We ran MS2 on GeSi5 (P2/c) ((001) in-plane biaxial strain of +3%, no out-of-plane cell relaxation) and found that its conduction-band effective mass is 0.30 m_e.

We ran hybrid DFT (HSE06) on In2CF2 (P-3m1) and found that its calculated E_g^dir is 0.409 eV.

When Ru3Si (Fm-3m) is calculated with DFT (PBEsol), the unit-cell edge length a is 5.963 Å, the theoretical density is 10.38 g/cm^3 and the mean nearest-neighbor separation is 2.582 Å.

We ran PBEsol+DMFT on Nb2MnPt9 (P4/mmm) and found that its max. long-lived d moment (PM state) is 4.120 μB and its max. instantaneous d moment is 4.199 μB.

When Sc6MnGeN (F-43m) is calculated with hybrid DFT (HSE06) (remark: doubtful: it includes the strain energy of another functional's geometry), the formation energy is -0.67 eV/atom.

We ran MACE-MPA-0 (machine-learned potential) on Ti3Ge (Pm-3n) and found that its lowest optical phonon frequency at Γ (imaginary shown as negative) is 157.2 cm^-1.

When Cu2TiSe2Te (Imm2) is calculated with DFT-LDA, the conduction-band effective mass is 1.07 m_e.

We ran WC on RhAsS (Pmn21) (remark: doubtful: it includes the strain energy of another functional's geometry) and found that its formation energy is -0.65 eV/atom.

When Ba2Ge2AsP3 (C2) (+1.6% uniaxial strain along [001]) is calculated with hybrid DFT (HSE06), the distance from phosphorus to the furthest atom in its first coordination sphere is 2.337 Å and the avg. transverse strain ε_T is -0.493 %.

We ran hybrid DFT (HSE06) on KNaPuCl6 (Cm) ((001) in-plane biaxial strain of +3%, no out-of-plane cell relaxation) and found that its magnetic moment per atom is 0.44 μ_B/atom.

We ran DFT (PBEsol) on CrNi6Sb (P4/mmm) (under uniaxial strain of -1.6% in the [110] direction) and found that its avg. transverse strain ε_T is 0.484 %.

When CuAsSe4 (C2/c) is calculated with PET-OMAD-S (machine-learned potential) (remark: doubtful: it relaxed to a cell whose proportions differ from the given one's by over 8%), the formation energy is 0.08 eV/atom.

We ran N12-SX on SrMg6Al2 (P4/mmm) ((001) in-plane biaxial strain of +1.5%, no out-of-plane cell relaxation) (remark: doubtful) and found that its DOS within ~0.2 eV of E_F is 0.308 states/eV per atom.

We ran DFT (PBEsol) on VAg (P21/m) and found that its mean distance between the silver site and the 12 closest atoms is 2.819 Å.

We ran DFT-LDA on C6H6O7 (P212121) (under 1.5 GPa) and found that its m_h* (harmonic average over directions) is 7.569 m_e.

We ran DFT (r2SCAN) on NbCo2Pt (P4/mmm) and found that its formation energy is -0.31 eV/atom.

We ran hybrid DFT (HSE06) on TaMnPtRh (I-4m2) and found that its magnetic moment per atom is 0.00 μ_B/atom.

We ran PET-MAD-S 1.6 (machine-learned potential) on Ba4AsTe2I (I4/mmm) and found that its bulk modulus B is 28 GPa.

We ran DFT (r2SCAN) on 413 MAX phase Ti4AlN3 and found that its unit-cell edge length a is 2.981 Å, its c-axis lattice parameter is 23.39 Å, its theoretical density is 4.805 g/cm^3, its mean nearest-neighbor separation is 2.179 Å, its d_min(N–first shell) is 2.069 Å and its distance from nitrogen to the furthest atom in its first coordination sphere is 2.132 Å. Experimentally, it has a = 2.99, c = 23.37 Å and a density of 4.7 g/cm³ (413 MAX phase).

When La4SbP2S (P2/m) is calculated with r²SCAN+SOC, the formation energy is -1.91 eV/atom.

We ran DFT (r2SCAN) on Pd4Mn5 (Immm) (remark: not the ground state; doubtful: it relaxed to a cell whose proportions differ from the given one's by over 8%) and found that its cell volume per atom is 15.2 Å³ per atom.

When In7Bi3As2Sb2 (R3m) is calculated with DFT (r2SCAN), the cell volume per atom is 34.6 Å³ per atom.

We ran PET-OMat-S (machine-learned potential) on Ti2NbCu6Al3 (P4/mmm) (-1.5% isotropic strain within the (001) plane) and found that its energy difference ΔE with respect to the unstrained lattice is 1.980 meV atom⁻¹ and its average in-plane normal stress (+ tensile, − compressive) is -1.447 GPa.

When zirconium triselenide (P21/m) ([001] axis strained by +1.6%, remaining dimensions unchanged) is calculated with GFN1-xTB (tight binding) (remark: doubtful: it relaxed to a cell whose proportions differ from the given one's by over 8%), the energy difference ΔE with respect to the unstrained lattice is 0.998 meV atom⁻¹ and the uniaxial stress (tension positive) is 0.882 GPa.

When RbMnBiCl6 (P312) is calculated with PET-OMat-S (machine-learned potential), the shear modulus (VRH average) is 5.38 GPa, the E_Hill is 14.25 GPa, the elastic constant C11 is 28.84 GPa, the elastic constant C12 is 16.36 GPa, the elastic constant C13 is 9.26 GPa and the elastic constant C33 is 12.19 GPa.

We ran DFT (r2SCAN) on W2AlInSe8 (Cm) and found that its reflectance at 589 nm is 40.68 %, its imaginary part of the refractive index at 589 nm is 2.099, its refractive index n (λ = 193 nm) is 1.905 and its imaginary part of the refractive index at 193 nm is 1.967.

When Cu2Al4AsPSe4 (C222) is calculated with DFT (PBEsol), the conduction-band effective mass is 0.18 m_e.

We ran MACE-MPA-0 (machine-learned potential) on Ca2HfBiO6 (R3) (remark: without LO-TO splitting) and found that its top zone-centre optical mode is 636 cm^-1.

When Co2PtPd (P4/mmm) (AFM, alternating (100) planes) is calculated with DFT (PBEsol), the cell volume per atom is 12.7 Å³ per atom.

We ran DFT (PBEsol) on ScTaMoIr (F-43m) and found that its DOS within ~0.2 eV of E_F is 0.952 states/eV per atom, its mean carrier speed at the Fermi energy is 3.322 10⁵ m/s, its shear modulus (VRH average) is 89.37 GPa, its E_Hill is 235.4 GPa, its elastic constant C11 is 357.2 GPa and its elastic constant C12 is 143.7 GPa.

When C6H2B2Cl2S4 (P-1) is calculated with HSE06+D3(BJ), the calculated band gap is 4.01 eV.

We ran DFT (PBEsol) on Fe3GaAl2 (P4/mmm) and found that its bulk modulus B is 192 GPa.